pristine (111) facet of Ni, ordered monolayer of the thiol C11H24OS (R-SH → RS* + ½ H2, R = 11-hydroxyundecyl), 5.5 molecules per nm², 2 per cell; BEEF-vdW on rev-vdW-DF2 geometries (remark: this kind of calculation missed its lab check; such changes were mostly too negative); work function difference (coated minus uncoated): -1.79 eV
bare Re(0001), ordered monolayer of the carboxylic acid C11H5F17O2 (R-COOH → RCOO* + ½ H2, R = 1H,1H,2H,2H-perfluorodecyl), 2.54 molecules per nm², 1 per cell; optB88-vdW on rev-vdW-DF2 geometries (remark: this kind of calculation missed its lab check; such changes were mostly too negative; noisy by about 0.05 eV); work function difference (coated minus uncoated): 0.16 eV
α-Al2O3 (surface orientation (0001), no adsorbates), ordered monolayer of the carboxylic acid C12H25NO2 (R-COOH → RCOO* + H*, R = 11-aminoundecyl, H* on a surface anion), 5.11 molecules per nm², 1 per cell; rev-vdW-DF2 (remark: this kind of calculation missed its lab check; such changes were mostly too negative); work function change upon coating (vacuum level shift, no band bending): -0.54 eV
clean AlN(10-10), ordered monolayer of the alcohol C10H5F17O (R-OH → RO* + H*, R = 1H,1H,2H,2H-perfluorodecyl, H* on a surface anion), 3.24 molecules per nm², 1 per cell; r2SCAN+rVV10 on rev-vdW-DF2 geometries (remark: this kind of calculation missed its lab check; such changes were mostly too negative); work function change upon coating (vacuum level shift, no band bending): 1.77 eV
4H-polytype SiC(0001) with every topmost Si atom bearing one OH, ordered monolayer of the silanetriol C7H10O3Si (O-H* + R-Si(OH)3 → O-Si(OH)2R* + H2O, R = benzyl), 4.88 molecules per nm², 2 per cell; rev-vdW-DF2 (remark: this kind of calculation missed its lab check; on the hexagonally stacked one of this polytype's two terraces; such changes were mostly too negative; the silanes aren't cross-linked; the uncoated slab has two close forms, which differ in work function); work function change upon coating (vacuum level shift, no band bending): 0.10 eV
wurtzite ZnO, clean (10-10) surface, ordered monolayer of the alcohol C18H38O (R-OH → RO* + H*, R = octadecyl, H* on a surface anion), 4.47 molecules per nm², 3 per cell; optB88-vdW on rev-vdW-DF2 geometries (remark: this kind of calculation missed its lab check; such changes were mostly too negative; protons moved, so the layer isn't quite the equation's product); work function change upon coating (vacuum level shift, no band bending): -0.98 eV
pristine (111) facet of Ag, ordered monolayer of the phosphonic acid C12H27O3P (R-PO(OH)2 → RPO3* + H2, R = dodecyl), 4.63 molecules per nm², 1 per cell; optB88-vdW on rev-vdW-DF2 geometries (remark: this kind of calculation missed its lab check; such changes were mostly too negative; noisy by about 0.05 eV); work function difference (coated minus uncoated): 0.48 eV
bare CoSi2(111), ending in a Si-Co-Si trilayer, ordered monolayer of the carboxylic acid C19H38O2 (R-COOH → RCOO* + ½ H2, R = octadecyl), 5.47 molecules per nm², 2 per cell; rev-vdW-DF2 (remark: this kind of calculation missed its lab check; such changes were mostly too negative); work function difference (coated minus uncoated): -1.68 eV
ZrO2(001) (monoclinic, clean surface), ordered monolayer of the phosphonic acid C6H7O3P (R-PO(OH)2 → RPO3H* + H*, R = phenyl, H* on a surface anion), 3.73 molecules per nm², 1 per cell; BEEF-vdW on rev-vdW-DF2 geometries (remark: this kind of calculation missed its lab check; such changes were mostly too negative; the surface may rebuild to a lower form; includes a rearrangement of the surface); work function change upon coating (vacuum level shift, no band bending): -1.39 eV
bare Ta(110), ordered monolayer of the phosphonic acid C6H2F5O3P (R-PO(OH)2 → RPO3H* + ½ H2, R = pentafluorophenyl), 3.72 molecules per nm², 2 per cell; rev-vdW-DF2 (remark: this kind of calculation missed its lab check; such changes were mostly too negative); work function difference (coated minus uncoated): -0.99 eV
H-capped Si(110) (every first-layer Si bearing a single H), ordered monolayer of the alkene C20H40 (Si-H* + R-CH=CH2 → Si-CH2CH2R*, R = octadecyl), 3.19 molecules per nm², 2 per cell; rev-vdW-DF2 (remark: this kind of calculation missed its lab check; such changes were mostly too negative); work function change upon coating (vacuum level shift, no band bending): -0.54 eV
pristine (111) facet of Pt, ordered monolayer of the carboxylic acid C11H5F17O2 (R-COOH → RCOO* + ½ H2, R = 1H,1H,2H,2H-perfluorodecyl), 2.5 molecules per nm², 1 per cell; BEEF-vdW on rev-vdW-DF2 geometries (remark: this kind of calculation missed its lab check; such changes were mostly too negative); work function difference (coated minus uncoated): 0.15 eV
bare Ir(111), ordered monolayer of the phosphonic acid C11H25O3P (R-PO(OH)2 → RPO3H* + ½ H2, R = undecyl), 5.24 molecules per nm², 1 per cell; r2SCAN+rVV10 on rev-vdW-DF2 geometries (remark: this kind of calculation missed its lab check; such changes were mostly too negative); work function difference (coated minus uncoated): -2.62 eV
hydroxylated monoclinic HfO2(001), with 7.6 bridging OH per nm², ordered monolayer of the aminosilane C22H49NSi (O-H* + R-SiMe2(NMe2) → O-SiMe2R* + HNMe2, R = octadecyl), 2.53 molecules per nm², 2 per cell; BEEF-vdW on rev-vdW-DF2 geometries (remark: this kind of calculation missed its lab check; such changes were mostly too negative); work function change upon coating (vacuum level shift, no band bending): -0.30 eV
bare WC(0001), ending in W, ordered monolayer of the thiol C8H18S (R-SH → RS* + ½ H2, R = octyl), 5.47 molecules per nm², 2 per cell; optB88-vdW on rev-vdW-DF2 geometries (remark: this kind of calculation missed its lab check; such changes were mostly too negative; noisy by about 0.05 eV); work function difference (coated minus uncoated): -2.34 eV
bare GeO2(110) in the rutile structure, ordered monolayer of the alcohol C8H18O (R-OH → RO* + H*, R = octyl, H* on a surface anion), 4.2 molecules per nm², 3 per cell; optB88-vdW on rev-vdW-DF2 geometries (remark: this kind of calculation missed its lab check; sensitive to the slab's thickness; such changes were mostly too negative; protons moved, so the layer isn't quite the equation's product); work function change upon coating (vacuum level shift, no band bending): -2.31 eV